DFT results

Compound  Symmetry  Case  Method  Valence band maximum below the vacuum level [eV]
Mg2SrO3  Immm, orthorhombic  (010) face, 4.1 Å thick  hybrid DFT (HSE06)  5.83